DFT results

We ran r²SCAN on tetragonal YPt6Ge (#123) and found that its CIE 1976 lightness is 79, its CIELAB a* (+ red, − green) is 1, its b* is -2 and its CIELAB chroma C* is 2.